{"compound": "4H-SiC", "space_group": "P63mc", "system": "W on Si's site, on the 2a site with 4 C neighbours at a mean 1.88 Å", "method": "DFT-HSE06", "highest stable charge [e]": 2}